When a nanosheet of TiSSe is calculated with WC (remark: doubtful), the vacuum work function is 5.6 eV. When Ga2TeSe [R3m] is calculated with PBE+D3(BJ), the volume per atom is 27 Å³/atom.